low-cristobalite SiO2(101) with 4.9 single silanol groups per square nanometre, reaction O-Sb(OEt)2* + Sb(SiMe3)3 → O-Sb(OEt)(Sb(SiMe3)2)* + SiMe3(OEt) (ligand swap with a co-reactant; following O-H* + Sb(OEt)3 → O-Sb(OEt)2* + EtOH; the grafted Sb is bonded to one O of the surface), surface cell area 1.63 nm² by HSE06-D3(BJ)//r2SCAN+rVV10 (remark: not checked against measurements; includes a rearrangement after desorption) → overall energy barrier including desorption (largest rise from any state to a later one) 1.36 eV
amorphous In-Ga oxide (In:Ga = 1:5), O atom (neighbours Ga at 1.90 Å (which has 4 O), Ga at 1.93 Å (4 O), Ga at 1.97 Å (4 O); 1.5 Å from the defect) at an O vacancy (charge +2; the missing O was bonded to 3 Ga; nearest metals Ga at 1.4 Å, Ga at 2.2 Å, Ga at 2.4 Å, Ga at 3.4 Å and Ga at 3.5 Å) by HSE06 on r2SCAN geometries (remark: such values missed their lab check; a learned potential made the glass; the structure isn't a minimum in HSE06; includes a lasting rearrangement of the glass) → ¹⁷O NMR quadrupolar coupling parameter C_Q 4.98 MHz, asymmetry ηQ of the quadrupole coupling tensor 0.35
clean Si0.5Ge0.5(100)-p(2×2) with buckled dimers, F atom (in F3S; bonded to S; F-S 1.60 Å) of reacted SF6 (split into F3S (on Ge), F (on Ge) and 2 × F (on Si)), areal coverage of 0.82 per square nanometer by r2SCAN ΔSCF on r2SCAN+rVV10 geometries (remark: not checked against measurements; one random arrangement of the alloy; other products may be lower) → ΔBE_initial(F 1s) vs. F bonded to S in SF6(g) -0.78 eV
interfacial Mo in the Cu(111)/Ta-TaN(0001) coincidence interface (Ta-terminated TaN, WC structure type), one impurity atom per 0.66 nm², near-coincidence match of 4:3 surface cells, in-plane rotation 30°, misfit accommodated by straining TaN -0.6% and -0.6% by r2SCAN (remark: not checked against measurements; an idealized interface, with no sites tried inside the TaN; the host has moments that may be an artifact; the conductor would break within itself first) → solute segregation energy to the free Cu fracture surface relative to a substitutional site in bulk Cu (negative if bound) 0.01 eV
H-terminated Si(100)-(2×1) (one H per dimer atom), band of the symmetric C-H stretch of CH3 bonded to C (4 modes per cell) at the reacting site after the step Si-H* + Ir(acac)3 → Si-Ir(acac)2* + Hacac, 1.2 nm² supercell by PBEsol (remark: not checked against measurements; the product may have lower forms) → absolute IR intensity A per cell (E-field perpendicular to the surface) 3.9 km/mol
vapor-phase abstraction reaction of Nb(CH3O)5 with oxygen atoms producing Nb(CH3O)4(HCHO) and OH by transition-state theory with Eckart tunneling on ωB97M-V//ωB97X-D3(BJ) (remark: not checked against measurements; overstated, as the saddle lies below the reactants) → log10 of the bimolecular rate constant in cm³/(molecule·s) at 100 °C (high-pressure limit) -9.8, log10 of the bimolecular rate constant in cm³/(molecule·s) at 200 °C (high-pressure limit) -10.3, log10 of the bimolecular rate constant in cm³/(molecule·s) at 300 °C (high-pressure limit) -10.7, log10 of the bimolecular rate constant in cm³/(molecule·s) at 400 °C (high-pressure limit) -11.0
gas-phase oxidative addition of PH3 to PtCl2(CO) to form PtH(PH2)Cl2(CO) by transition-state theory with Eckart tunneling on PBE0-D3(BJ)//ωB97X-D3(BJ) (remark: the same calculation in ωB97M-V missed its lab check on rates; in ωB97M-V at 300 °C it's limited by collisions, so only an upper bound; overstated, as the saddle lies below the reactants; may be far slower at low pressure; the pair may be trapped as a complex) → log10 of the bimolecular rate constant in cm³/(molecule·s) at 100 °C (high-pressure limit) -9.4, log10 of the bimolecular rate constant in cm³/(molecule·s) at 200 °C (high-pressure limit) -9.3, log10 of the bimolecular rate constant in cm³/(molecule·s) at 300 °C (high-pressure limit) -9.3, log10 of the bimolecular rate constant in cm³/(molecule·s) at 400 °C (high-pressure limit) -9.3
amorphous HfO2 between W(110) electrodes with 6.2 more O per nm², O atom (bonded to 3 W at 2.06 to 2.35 Å and 1 Hf at 2.06 Å; 2.6 Å from the defect's centre; 1.4 Å outside the electrode's outer plane) at interstitial O (1.3 Å outside the electrode's outer plane) in a stack by PBEsol ΔSCF on r2SCAN geometries (remark: atoms' shifts narrowly missed their lab check; one small model of the interface; the stack has a lower, rebuilt form; includes a wider rearrangement of the stack; the shift's zero is unsure by a few tenths of an eV) → ΔEB(O 1s) relative to the mean EB 3 to 5.5 Å from the metal in amorphous HfO2 without the defect 0.21 eV, initial-state term of ΔEB(O 1s) relative to the mean EB at 3–5.5 Å from the metal in defect-free amorphous HfO2 0.85 eV, screening part of the O 1s XPS chemical shift, measured from the mean line position 3–5.5 Å away from the metal in amorphous HfO2 with the defect absent -0.64 eV
outward hydrogen transport at the (100)-oriented rhodium surface, least strongly bound atom of the H adlayer (15.5 nm⁻², 9 per cell), from its lowest-energy site within 2.15 Å below the surface to its lowest-energy adsorption site, other adatoms remaining on the surface by r2SCAN+rVV10 on rescaled rev-vdW-DF2 geometries (remark: not checked against measurements) → overall activation barrier Ea (not ZPE-corrected) 0.23 eV
Li segregated at the Σ3 (111)[1-10] symmetric tilt grain boundary in fcc Cu, most stable solute configuration, Γ = 1/0.66 atoms/nm² by r2SCAN → nearest Cu neighbor distance of the Li solute 2.54 Å, net atomic charge of the Li solute (Bader) 0.84 e, volume of the Voronoi polyhedron around the Li solute 11.6 Å3
In-Ga-Zn oxide (amorphous, 3:2:1 metal atomic ratio), H atom (of a hydroxyl; nearest O at 0.981 and 1.98 Å; its O has In at 2.26 Å (which has 6 O), In at 2.28 Å (7 O), In at 2.39 Å (6 O), In at 2.54 Å (6 O)) at interstitial H (charge +1; as a hydroxyl; nearest metals In at 2.6 Å, In at 2.7 Å, In at 2.7 Å, Ga at 2.8 Å and In at 3.0 Å) by LAK on r2SCAN geometries (remark: such values missed their lab check, which had only other elements; a learned potential made the glass) → ²H quadrupole coupling C_Q (eQV_zz/h) 0.250 MHz, asymmetry ηQ of the quadrupole coupling tensor 0.06
H in place of one Si atom 4.2 Å below the Si-terminated TaSi2(10-12) surface, H sits at the side of the vacancy, whose formation is included by r2SCAN+rVV10 on rescaled rev-vdW-DF2 geometries (remark: the same calculation in rev-vdW-DF2 missed its lab check on pure metals) → substitution energy of H for Si, H from gaseous ½ H2, Si returned to solid Si 2.46 eV